Relaxed structures from a DFT study of cod adsorbed on Al/Cu-terminated θ-CuAl2(101)

They can include metastable forms and reference structures, such as a clean host or a free molecule. Learned potentials proposed many of the starting structures, and made any amorphous part.

A slab (Al48C8Cu24H12), relaxed in rev-vdW-DF2 with the first 30 atoms held:
92
Lattice="12.0884 0 0 -3.0221 11.6434 0 0 0 25" pbc="T T F"
Al 3.979 2.763 6
Al 10.023 2.763 6
Al 0.957 6.644 6
Al 7.001 6.644 6
Al -2.065 10.525 6
Al 3.979 10.525 6
Cu 0 1.254 6.348
Cu 6.044 1.254 6.348
Cu 3.022 5.135 6.348
Cu 9.066 5.135 6.348
Cu 0 9.016 6.348
Cu 6.044 9.016 6.348
Al 0.957 3.626 6.696
Al 7.001 3.626 6.696
Al 3.979 7.507 6.696
Al 10.023 7.507 6.696
Al 0.957 11.388 6.696
Al 7.001 11.388 6.696
Al 2.065 1.235 7.896
Al 8.11 1.235 7.896
Al -0.957 5.116 7.896
Al 5.088 5.116 7.896
Al 2.065 8.997 7.896
Al 8.11 8.997 7.896
Cu 3.022 3.607 8.244
Cu 9.066 3.607 8.244
Cu 0 7.488 8.244
Cu 6.044 7.488 8.244
Cu 3.022 11.369 8.244
Cu 9.066 11.369 8.244
Al 5.071 2.088 8.584
Al 11.111 2.076 8.583
Al 2.06 5.974 8.59
Al 8.089 5.967 8.583
Al -0.975 9.839 8.625
Al 5.059 9.841 8.604
Al 0.944 3.58 9.735
Al 7.023 3.555 9.744
Al 0.956 11.348 9.733
Al 7.01 11.331 9.74
Al 4.018 7.446 9.762
Al 10.023 7.44 9.761
Cu 9.049 2.035 10.135
Cu 2.982 2.061 10.112
Cu -0.013 5.938 10.144
Cu 6.045 5.914 10.142
Cu 3.02 9.801 10.212
Cu 9.031 9.8 10.152
Al 4.016 4.345 10.447
Al 7.043 0.434 10.526
Al 0.929 0.523 10.486
Al 10.019 4.383 10.498
Al 0.971 8.289 10.556
Al 6.864 8.312 10.6
Al 5.018 2.005 11.626
Al 2.024 5.779 11.617
Al 8.066 5.896 11.62
Al 11.08 2.013 11.661
Al -0.965 9.825 11.683
Cu 9.118 0.445 12.03
Cu 2.965 0.49 11.985
Cu 6.111 4.245 12.009
Cu -0.014 4.317 12.027
Cu 3.079 8.031 11.982
Cu 9.082 8.209 12.027
Al 4.952 9.811 12.024
Al 7.744 2.495 12.348
Al 1.662 2.575 12.328
Al -1.371 6.41 12.341
Al 7.732 10.326 12.327
Al 1.972 10.84 12.29
Al 4.659 6.182 12.36
H 3.311 8.463 13.813
C 3.923 9.414 13.81
C 2.913 10.535 14.056
H 3.446 11.492 14.229
H 0.873 8.656 14.257
H 5.627 8.31 14.568
C 4.974 9.144 14.895
H 5.631 10.026 15.004
H 1.064 11.054 15.06
C 1.885 10.327 15.195
C 1.26 8.93 15.265
H 1.51 6.829 15.778
C 2.076 7.769 15.772
H 0.348 8.985 15.889
C 3.341 7.699 16.218
H 2.33 10.577 16.172
C 4.376 8.791 16.282
H 3.687 6.706 16.528
H 3.967 9.704 16.735
H 5.202 8.469 16.937

A slab (Al48C8Cu24H12), relaxed in rev-vdW-DF2 with the first 30 atoms held:
92
Lattice="12.0884 0 0 -3.0221 11.6434 0 0 0 25" pbc="T T F"
Al 3.979 2.763 6
Al 10.023 2.763 6
Al 0.957 6.644 6
Al 7.001 6.644 6
Al -2.065 10.525 6
Al 3.979 10.525 6
Cu 0 1.254 6.348
Cu 6.044 1.254 6.348
Cu 3.022 5.135 6.348
Cu 9.066 5.135 6.348
Cu 0 9.016 6.348
Cu 6.044 9.016 6.348
Al 0.957 3.626 6.696
Al 7.001 3.626 6.696
Al 3.979 7.507 6.696
Al 10.023 7.507 6.696
Al 0.957 11.388 6.696
Al 7.001 11.388 6.696
Al 2.065 1.235 7.896
Al 8.11 1.235 7.896
Al -0.957 5.116 7.896
Al 5.088 5.116 7.896
Al 2.065 8.997 7.896
Al 8.11 8.997 7.896
Cu 3.022 3.607 8.244
Cu 9.066 3.607 8.244
Cu 0 7.488 8.244
Cu 6.044 7.488 8.244
Cu 3.022 11.369 8.244
Cu 9.066 11.369 8.244
Al 5.07 2.083 8.591
Al 11.113 2.079 8.59
Al 2.047 5.967 8.586
Al 8.095 5.965 8.592
Al -0.975 9.844 8.588
Al 5.07 9.844 8.59
Al 0.961 3.575 9.743
Al 0.97 11.323 9.749
Al 7.012 3.567 9.758
Al 3.989 7.446 9.758
Al 10.036 7.446 9.761
Al 7.012 11.326 9.757
Cu 9.05 2.042 10.147
Cu -0.016 5.925 10.144
Cu 6.032 5.923 10.148
Cu 3.01 9.801 10.15
Cu 9.052 9.802 10.148
Cu 3.001 2.051 10.164
Al 0.962 0.495 10.511
Al 7.025 0.481 10.504
Al 3.989 4.381 10.505
Al 10.027 4.381 10.5
Al 0.965 8.254 10.504
Al 7.012 8.252 10.507
Al 5.067 1.994 11.605
Al 11.099 2.007 11.616
Al 2.018 5.874 11.638
Al -0.998 9.755 11.641
Al 8.066 5.876 11.656
Al 5.044 9.753 11.653
Cu 3.052 0.426 12.013
Cu 9.099 0.426 12.036
Cu 0.019 4.305 12.021
Cu 6.068 4.306 12.036
Cu 3.041 8.183 12.036
Cu 9.094 8.184 12.037
Al 7.714 2.517 12.346
Al 4.69 6.403 12.341
Al 1.656 10.269 12.34
Al 7.702 10.266 12.343
Al 1.657 2.528 12.4
Al -1.353 6.391 12.351
H 3.974 3.696 14.261
H 11.569 1.202 14.527
H 4.078 1.346 14.613
H -1.669 11.51 14.742
H 2.146 5.001 14.831
C 3.276 3.264 14.994
H -0.509 3.545 14.965
C 0.284 1.598 15.162
C 1.366 0.809 15.302
C 2.232 4.036 15.345
C 3.676 1.903 15.481
C -0.027 2.938 15.757
C 2.592 1.033 16.15
H 4.533 2.008 16.173
C 1.145 3.747 16.346
H 3.047 0.053 16.362
H 11.283 2.813 16.532
H 0.738 4.707 16.701
H 2.319 1.455 17.126
H 1.548 3.242 17.233

A slab (Al48C8Cu24H12), relaxed in rev-vdW-DF2 with the first 30 atoms held:
92
Lattice="12.0884 0 0 -3.0221 11.6434 0 0 0 25" pbc="T T F"
Al 3.979 2.763 6
Al 10.023 2.763 6
Al 0.957 6.644 6
Al 7.001 6.644 6
Al -2.065 10.525 6
Al 3.979 10.525 6
Cu 0 1.254 6.348
Cu 6.044 1.254 6.348
Cu 3.022 5.135 6.348
Cu 9.066 5.135 6.348
Cu 0 9.016 6.348
Cu 6.044 9.016 6.348
Al 0.957 3.626 6.696
Al 7.001 3.626 6.696
Al 3.979 7.507 6.696
Al 10.023 7.507 6.696
Al 0.957 11.388 6.696
Al 7.001 11.388 6.696
Al 2.065 1.235 7.896
Al 8.11 1.235 7.896
Al -0.957 5.116 7.896
Al 5.088 5.116 7.896
Al 2.065 8.997 7.896
Al 8.11 8.997 7.896
Cu 3.022 3.607 8.244
Cu 9.066 3.607 8.244
Cu 0 7.488 8.244
Cu 6.044 7.488 8.244
Cu 3.022 11.369 8.244
Cu 9.066 11.369 8.244
Al 5.047 2.074 8.582
Al 11.123 2.083 8.603
Al 2.058 5.973 8.59
Al 8.092 5.962 8.592
Al -0.966 9.845 8.578
Al 5.071 9.842 8.585
Al 0.969 3.603 9.72
Al 7.006 3.559 9.747
Al 4.002 7.443 9.774
Al 10.035 7.449 9.758
Al 0.97 11.325 9.764
Al 7.012 11.318 9.761
Cu 9.054 2.034 10.138
Cu -0.022 5.928 10.126
Cu 6.027 5.916 10.142
Cu 3.017 9.791 10.14
Cu 9.05 9.799 10.142
Cu 2.99 2.028 10.192
Al 1.006 0.459 10.515
Al 7.036 0.462 10.507
Al 3.969 4.366 10.515
Al 10.008 4.388 10.485
Al 1.005 8.206 10.471
Al 7.006 8.248 10.506
Al 5.102 2.012 11.54
Al 11.072 1.996 11.64
Al -0.981 9.706 11.575
Al 1.992 5.851 11.674
Al 8.053 5.877 11.661
Al 5.042 9.745 11.652
Cu 9.094 0.416 12.037
Cu -0.038 4.328 11.99
Cu 6.079 4.3 12.029
Cu 3.065 8.141 12.044
Cu 9.087 8.182 12.033
Cu 3.16 0.409 12.136
Al 1.617 2.577 12.247
Al 7.734 2.518 12.335
Al 1.657 10.144 12.303
Al 7.696 10.255 12.344
Al 4.676 6.347 12.358
Al -1.369 6.393 12.35
C 2.226 1.961 14.142
C 3.072 0.745 14.189
H 2.847 2.853 14.356
H 4.97 1.727 14.547
H -0.518 11.494 14.494
H 0.253 1.172 14.648
H 2.012 11.609 14.691
C 4.405 0.848 14.91
H 0.442 2.911 14.914
C 0.96 1.94 15.012
C 4.249 0.946 16.454
C 1.271 1.659 16.506
H 1.553 0.599 16.613
H 3.634 0.093 16.789
H 5.249 0.8 16.895
C 3.674 2.244 16.952
C 2.368 2.545 17.014
H 0.346 1.804 17.087
H 4.396 3 17.275
H 2.076 3.535 17.378

A slab (Al48C8Cu24H12), relaxed in rev-vdW-DF2 with the first 30 atoms held:
92
Lattice="12.0884 0 0 -3.0221 11.6434 0 0 0 25" pbc="T T F"
Al 3.979 2.763 6
Al 10.023 2.763 6
Al 0.957 6.644 6
Al 7.001 6.644 6
Al -2.065 10.525 6
Al 3.979 10.525 6
Cu 0 1.254 6.348
Cu 6.044 1.254 6.348
Cu 3.022 5.135 6.348
Cu 9.066 5.135 6.348
Cu 0 9.016 6.348
Cu 6.044 9.016 6.348
Al 0.957 3.626 6.696
Al 7.001 3.626 6.696
Al 3.979 7.507 6.696
Al 10.023 7.507 6.696
Al 0.957 11.388 6.696
Al 7.001 11.388 6.696
Al 2.065 1.235 7.896
Al 8.11 1.235 7.896
Al -0.957 5.116 7.896
Al 5.088 5.116 7.896
Al 2.065 8.997 7.896
Al 8.11 8.997 7.896
Cu 3.022 3.607 8.244
Cu 9.066 3.607 8.244
Cu 0 7.488 8.244
Cu 6.044 7.488 8.244
Cu 3.022 11.369 8.244
Cu 9.066 11.369 8.244
Al 5.073 2.084 8.592
Al 11.116 2.086 8.587
Al 2.051 5.965 8.59
Al 8.09 5.961 8.588
Al -0.973 9.846 8.591
Al 5.069 9.842 8.59
Al 10.035 7.442 9.744
Al 7.008 11.332 9.745
Al 0.969 3.566 9.755
Al 7.015 3.564 9.763
Al 3.991 7.447 9.759
Al 0.969 11.328 9.761
Cu 3.013 2.041 10.147
Cu 9.053 2.042 10.142
Cu -0.009 5.921 10.147
Cu 6.031 5.922 10.149
Cu 3.008 9.805 10.148
Cu 9.05 9.812 10.159
Al 0.97 0.496 10.508
Al 7.013 0.495 10.503
Al 3.993 4.369 10.507
Al 10.034 4.373 10.503
Al 0.977 8.248 10.505
Al 7.005 8.259 10.514
Al 11.091 1.996 11.632
Al 8.071 5.871 11.64
Al -0.985 9.753 11.624
Al 5.052 9.768 11.628
Al 5.048 1.992 11.654
Al 2.024 5.873 11.651
Cu 3.045 0.424 12.039
Cu 9.101 0.423 12.023
Cu 0.022 4.304 12.034
Cu 6.074 4.302 12.038
Cu 3.053 8.189 12.039
Cu 9.095 8.181 12.005
Al 1.676 2.528 12.338
Al 7.716 2.508 12.35
Al -1.353 6.4 12.333
Al 4.679 6.385 12.343
Al 1.669 10.279 12.347
Al 7.708 10.278 12.403
H 0.229 0.607 14.341
H 6.434 7.996 14.473
H -1.607 10.308 14.703
H 9.999 0.863 14.848
H 8.774 7.738 14.775
H 5.285 9.951 14.936
C 8.846 11.539 15.049
C 6.933 8.705 15.148
C -2.537 10.415 15.275
C 6.256 9.832 15.43
C 8.273 8.233 15.63
C 10.58 0.372 15.652
C 9.238 9.283 16.216
C 6.659 10.966 16.337
H 10.804 1.18 16.375
H 8.124 7.428 16.374
H -1.908 8.764 16.455
H 5.745 11.484 16.668
H 8.852 9.662 17.172
H 7.139 10.591 17.249

A slab (Al48C8Cu24H12), relaxed in rev-vdW-DF2 with the first 30 atoms held:
92
Lattice="12.0884 0 0 -3.0221 11.6434 0 0 0 25" pbc="T T F"
Al 3.979 2.763 6
Al 10.023 2.763 6
Al 0.957 6.644 6
Al 7.001 6.644 6
Al -2.065 10.525 6
Al 3.979 10.525 6
Cu 0 1.254 6.348
Cu 6.044 1.254 6.348
Cu 3.022 5.135 6.348
Cu 9.066 5.135 6.348
Cu 0 9.016 6.348
Cu 6.044 9.016 6.348
Al 0.957 3.626 6.696
Al 7.001 3.626 6.696
Al 3.979 7.507 6.696
Al 10.023 7.507 6.696
Al 0.957 11.388 6.696
Al 7.001 11.388 6.696
Al 2.065 1.235 7.896
Al 8.11 1.235 7.896
Al -0.957 5.116 7.896
Al 5.088 5.116 7.896
Al 2.065 8.997 7.896
Al 8.11 8.997 7.896
Cu 3.022 3.607 8.244
Cu 9.066 3.607 8.244
Cu 0 7.488 8.244
Cu 6.044 7.488 8.244
Cu 3.022 11.369 8.244
Cu 9.066 11.369 8.244
Al 5.056 2.076 8.601
Al 11.115 2.079 8.627
Al 2.05 5.971 8.58
Al 8.086 5.954 8.585
Al 5.064 9.845 8.583
Al -0.966 9.852 8.59
Al 0.964 3.597 9.725
Al 7.006 3.564 9.739
Al 3.999 7.437 9.743
Al 10.007 7.461 9.732
Al 0.996 11.321 9.755
Al 6.999 11.321 9.759
Cu 9.028 2.034 10.149
Cu -0.043 5.944 10.112
Cu 6.021 5.912 10.135
Cu 3.021 9.795 10.14
Cu 9.048 9.817 10.146
Cu 3.024 2.026 10.21
Al 4.008 4.304 10.536
Al 9.983 4.406 10.481
Al 0.994 8.224 10.452
Al 6.992 8.26 10.496
Al 0.961 0.518 10.552
Al 6.849 0.553 10.608
Al 1.998 5.863 11.62
Al -1.006 9.645 11.623
Al 5.037 9.773 11.618
Al 11.098 2.061 11.688
Al 8.049 5.892 11.663
Cu 3.057 0.249 11.978
Cu 9.074 0.441 12.025
Cu 6.09 4.323 12.029
Cu -0.07 4.369 11.973
Cu 3.079 8.124 12.007
Cu 9.043 8.192 12.026
Al 4.925 2.058 12.056
Al 7.731 2.56 12.317
Al 1.846 2.911 12.267
Al 4.704 6.369 12.342
Al -1.365 6.457 12.326
Al 7.682 10.282 12.339
Al 1.645 10.079 12.353
H 3.477 0.714 13.944
C 3.946 1.732 13.89
C 2.8 2.729 14.034
H 3.203 3.749 14.192
H 5.984 1.281 14.553
H 5.634 3.787 14.688
H 1.243 1.481 14.916
C 5.06 1.722 14.979
C 1.784 2.419 15.144
H 1.022 3.219 15.169
C 5.425 3.1 15.538
H 4.791 1.048 15.809
H 6.401 3.016 16.052
C 2.422 2.28 16.548
C 4.481 3.804 16.474
H 3.006 1.351 16.583
H 4.889 4.753 16.843
C 3.26 3.472 16.922
H 1.612 2.158 17.284
H 2.784 4.187 17.601
